CHC adsorbed on Ir(111) precovered with 3.9 C per nm², 1.03 nm² cell by rev-vdW-DF2 (remark: the layer rearranges into a higher form than its reference, and a lower one may exist; the search may have missed a lower arrangement of the layer) => minimum adsorbate–surface C–Ir distance 1.91 angstrom, C–C bond distance in the adsorbate 1.34 angstrom, C–H bond distance in the adsorbate 1.08 angstrom